Computed values

Task: estimate the r²SCAN+U result for monoclinic Mg35Mn4GeO40 (C2/m) (remark: or more).
Answer: m*_e along the heaviest axis 50 m0 and maximum eigenvalue of the hole effective-mass tensor 50 m0

Q: What does r²SCAN+rVV10 give for monoclinic Pb17BiTi6O36 (Cm) (remark: or more)?
A: The m*_e along the heaviest axis is 50 m0 and the maximum eigenvalue of the hole effective-mass tensor is 50 m0.